A C atom (in C2F3O2; bonded to 3 F and C) of reacted CF3COOH (split into C2F3O2 (on Si) and H (on O)) on amorphous SiO2 after drying, with 1.4 free OH/nm² and exposed, strained Si centers (areal coverage of 0.69 per square nanometer) was studied in r2SCAN ΔSCF on r2SCAN+rVV10 geometries (remark: not checked against measurements; one small patch, and a learned potential made the glass; the surface is metastable, as it has a lower form; other products may be lower), where its C 1s core-electron binding energy shift (ΔCEBE) relative to C bound to 3 F and C in an isolated CF3COOH molecule equals -0.52 eV, its ΔBE_initial-state(C 1s) vs. C bonded to 3 F and C in CF3COOH(g) equals 0.15 eV and its relaxation contribution to the C 1s chemical shift, referenced to carbon bonded to 3 F and one C in the free CF3COOH molecule equals -0.67 eV.